crystal, space group, functional, result
SrBi4Fe4TiO15, "Cm, #8", r2SCAN+U, hole effective mass at 4° from the a* axis 0.88 m_0; hole effective mass at 4° from the c axis 3.9 m_0; b-axis hole effective mass 11 m_0
Zn3BeS4, "R3m, #160", r2SCAN meta-GGA, effective hole mass parallel to the ab plane 0.58 m_0; m_h* along c 2.8 m_0
Tl(NH3)2F, C2/c, r2SCAN+rVV10, b-axis hole effective mass 0.80 m_0; hole effective mass at 12° from the a* axis 1.5 m_0; hole effective mass at 12° from the c axis 6.0 m_0
Ca2MgO3, P-3m1, r2SCAN meta-GGA, effective hole mass parallel to the ab plane 2.0 m_0; m_h* along c 1.0 m_0